First-principles data

Compound; Space group; Functional; Remark; Result; lab value
Ta(110) coating on orthorhombic perovskite-type YAlO3(001); -; r2SCAN+rVV10; this method failed a lab check: a work of adhesion's change between two substrates; "work of separation 2.19 J/m²; work of adhesion (at most twice the metal's surface energy) 2.19 J/m²; contact angle 104 degrees"; -
In0.75Ga0.25As0.4375P0.5625/In0.8125Al0.1875As0.9375P0.0625 heterojunction (substrate: InP(001)); -; HSE06 with spin–orbit coupling; -; "electron barrier from the first layer into the second -0.0281 eV; hole barrier from the first layer into the second -0.170 eV; calculated first layer's gap 0.999 eV; calculated second layer's gap 0.801 eV"; -
Ba/InAs(110) metal-semiconductor junction; -; r2SCAN; -; interface energy -2.47 J/m²; -
Rh-Pt-Be compound RhPtBe4; #22; revTPSS; -; calculated band gap 0.00 eV; -
hexagonal BeO(0001)A/orthorhombic Mg2PN3(100) heterostructure; -; r2SCAN+rVV10 with HSE06 band edges; -; "valence offset (film less substrate) -3.56 eV; conduction offset (film less substrate) 0.883 eV"; -
P-6m2 NbN(10-11) on Fm-3m Li2Te(111); -; r2SCAN+rVV10; this method failed a lab check: work of separation; work of separation 1.46 J/m²; -
tetragonal Ta2B(101) on cubic Li2Te(111); -; r2SCAN+rVV10; -; "shortest distance across 2.22 Å; interface dipole 1.42 eV"; -
MnTa on amorphous Al2O3; -; r2SCAN; a learned potential made the glass; "work function of the parted electrode 3.94 eV; unrelaxed work of separation 2.74 J/m²"; -
tetragonal CoGa3(111) on trigonal CaI2(0001); -; r2SCAN+rVV10; this method failed a lab check: work of separation; work of separation 0.225 J/m²; -
hexagonal GaN(10-10)/SiO2(001) (P41212) heterostructure; -; r2SCAN+rVV10 with HSE06 band edges; -; "valence offset (film less substrate) 1.65 eV; conduction offset (film less substrate) -2.71 eV"; the interface of GaN with SiO2: valence band offset = 2.4 eV (GaN's edge is the higher, ALD film, XPS), conduction band offset = 3.6 eV (SiO2's edge is the higher, MBE film, in situ XPS/UPS)
Al1 Br3 Hg3 Te3; #146; r2SCAN+rVV10; -; bulk modulus 21 GPa; -
cubic Pt(111) on monoclinic V2O5(001); -; r2SCAN+rVV10; -; "shortest distance across 2.03 Å; interface dipole -1.57 eV"; -